First-principles data

ordered Mg0.75Zn0.25O (No. 221), neutral oxygen vacancy (V_O) (next to 6 Mg), supercell size: 32 atoms, reference: pure elements | DFT-PBE | formation energy 6.66 eV
Zr (Fm-3m), neutral O interstitial, 27-atom cell, from the pure elements | DFT-PBE (remark: doubtful: it includes the strain energy of another functional's geometry) | formation energy -5.41 eV
Mg2AsI (No. 160), neutral arsenic vacancy (V_As), supercell size: 28 atoms, reference: pure elements | DFT-PBE | formation energy 2.59 eV
CdHg2S3 (No. 156), neutral mercury vacancy (V_Hg) (site 1 of 2), supercell size: 24 atoms, reference: pure elements | DFT-PBEsol | formation energy 2.63 eV
zinc monoselenide (ZnSe) (No. 119), neutral interstitial oxygen (O_i), 32-atom supercell at +1.2% equibiaxial strain parallel to (001), Se-rich growth conditions | WC (remark: doubtful: it includes the strain energy of another functional's geometry) | formation energy 0.06 eV
Sn2GeSiO8 (No. 3), neutral tin-on-germanium antisite defect (Sn_Ge), supercell size: 48 atoms, reference: pure elements | DFT-r2SCAN | formation energy 0.53 eV
TiFeO3 (No. 161), neutral oxygen vacancy (V_O), supercell size: 40 atoms, reference: pure elements | DFT-PBE | formation energy 4.48 eV
ilmenite-type LiNbO3 (R-3), neutral H interstitial, 40-atom cell, from the pure elements | DFT-PBE (remark: doubtful: it includes the strain energy of another functional's geometry) | formation energy 1.29 eV
TiNb2AlC2 (P3m1), neutral Nb vacancy (site 1 of 4), 48-atom cell, from the pure elements | DFT-PBEsol | formation energy 4.17 eV
TiMo2TaS8 (Pmm2), neutral Mo vacancy (site 2 of 2), 24-atom cell, from the pure elements | PBE+D3(BJ) | formation energy 5.54 eV
HfTaCN (No. 1), neutral carbon vacancy (V_C) (next to 1 Hf and 5 Ta), supercell size: 24 atoms, reference: pure elements | MACE-MPA-0 (machine-learned potential) | formation energy 1.17 eV
CuPt-ordered GaP0.5As0.5, neutral arsenic-on-phosphorus antisite defect (As_P), supercell size: 28 atoms, reference: pure elements | PET-OMAD-S+D3(BJ) (machine-learned potential) | formation energy 0.19 eV
211 MAX phase Zr2AlC, neutral aluminum self-interstitial (Al_i), supercell size: 32 atoms, reference: pure elements | PET-OMat-S (machine-learned potential) | formation energy -0.77 eV
VCr2SeSTe4, neutral vanadium-on-chromium antisite defect (6-fold site) in a sheet, supercell size: 27 atoms, reference: pure elements | DFT-PBEsol (remark: not the ground state; doubtful) | formation energy -0.87 eV
hafnium(IV) sulfide (HfS2), neutral sulfur vacancy (V_S) in a sheet, S-rich limit, 36-atom supercell | MACE-MPA-0 (machine-learned potential) | formation energy 2.70 eV
TiPtSe4 (No. 164), neutral selenium vacancy (V_Se) (site 1 of 4), supercell size: 36 atoms, reference: pure elements | PET-OMAD-S (machine-learned potential) (remark: doubtful: it includes the strain energy of another functional's geometry) | formation energy 2.03 eV